r2SCAN+rVV10 predicts that IrF6 (Pnma) has a largest spin magnetic moment in an atom-centered sphere of 1.21 μ_B and an energy change from the most favourable altermagnetic order to the most favourable competing order of -2.9 meV per magnetic atom. r2SCAN+U gives GdVO3 (#7) a largest spin magnetic moment in an atom-centered sphere of 6.86 μ_B. r2SCAN gives Ba3RhO6 (#12) a largest spin magnetic moment in an atom-centered sphere of 1.30 μ_B. r2SCAN+U gives MgMn2AsO4 (C2/c) a largest spin magnetic moment in an atom-centered sphere of 4.17 μ_B, an average spin splitting in the highest 1 eV of occupied states of 0.020 eV, an average spin splitting within 1 eV above the conduction band minimum of 0.033 eV and an energy change from the most favourable altermagnetic order to the most favourable competing order of -1.5 meV per magnetic atom. r2SCAN predicts that La12Co6Pt (#204) has a largest spin magnetic moment in an atom-centered sphere of 1.06 μ_B. r2SCAN+rVV10 gives Sr2EuSbBr3 (#123) a largest spin magnetic moment in an atom-centered sphere of 6.92 μ_B. r2SCAN predicts that tricobalt tetrasulfide (Co3S4) (#12) has a largest spin magnetic moment in an atom-centered sphere of 2.12 μ_B. r2SCAN predicts that Sr2MnZn3Ge4 (P-4m2) has a largest spin magnetic moment in an atom-centered sphere of 4.01 μ_B. r2SCAN gives Ti3MoCo2 (#123) a largest spin magnetic moment in an atom-centered sphere of 1.30 μ_B. r2SCAN predicts that ZrCo3Si2 (#12) has a largest spin magnetic moment in an atom-centered sphere of 0.99 μ_B. r2SCAN+U gives Li5UO5 (C2/m) a largest spin magnetic moment in an atom-centered sphere of 0.87 μ_B. r2SCAN gives V2RuGa (#71) a largest spin magnetic moment in an atom-centered sphere of 0.78 μ_B.